DFT results

the aqueous oxidation of the Ge-Si bond of GeH2(OH)-SiH3 (a cluster model of SiGe) by H2O2 with HF, 3 further explicit waters, etchant at 1 mol/L, its parts already together, multistep oxidation
functional: LC-ωPBE-D3(BJ)/SMD//B3LYP-D4
remark: this method missed its lab check
Gibbs energy of the reactant complex relative to the separated reactants (25 °C): 16.4 kJ/mol
Gibbs energy of the intermediate relative to the separated reactants (with the bond whole, 25 °C): 37.6 kJ/mol
Gibbs energy of the second transition state relative to the separated reactants (Ge-O forms, Si-O forms, Ge-Si breaks, O-O breaks and 2 H transfers, 25 °C): 119.1 kJ/mol
Gibbs energy of the product complex relative to the separated reactants (25 °C): -434.3 kJ/mol

OH⁻-induced splitting of Si(OSiH3)F2-OSiH3 (SiO2 model cluster) at its Si–O bond under aqueous conditions, 1 M etchant, 4 more waters treated explicitly, associative channel
functional: ωB97M-V/SMD//B3LYP-D4
remark: this method missed its lab check
Gibbs energy of the reactant complex relative to the separated reactants (25 °C): 29.1 kJ/mol
Gibbs energy of the first transition state relative to the separated reactants (Si-O forms and H transfer, 25 °C): 33.0 kJ/mol
Gibbs energy of the intermediate relative to the separated reactants (adduct, 25 °C): -54.4 kJ/mol
Gibbs energy of the second transition state relative to the separated reactants (Si-O breaks, 25 °C): 13.1 kJ/mol
Gibbs energy of the product complex relative to the separated reactants (25 °C): -45.7 kJ/mol